Computed values

CH3NH2* dissociation to CH3NH* + H* at the (0001) surface of cobalt; RPBE//rev-vdW-DF2 (remark: not checked against measurements); reaction energy with each species adsorbed separately: 0.18 eV
amorphous InGaZnO_x (In/Ga/Zn molar ratio 3/1/2), O atom (bonded to 2 In and 1 Ga; 2.76 Å from the defect) at interstitial H (charge -1; as H on metal; nearest metals Zn at 1.7 Å, Zn at 1.7 Å, In at 3.0 Å, In at 3.2 Å and Ga at 3.3 Å); DFT-r2SCAN (remark: such values missed their lab check; a learned potential made the glass; the structure isn't a minimum in HSE06; usually not the lowest form at this charge; includes a lasting rearrangement of the glass); NQCC C_Q for ¹⁷O: 6.56 MHz; EFG asymmetry parameter η: 0.42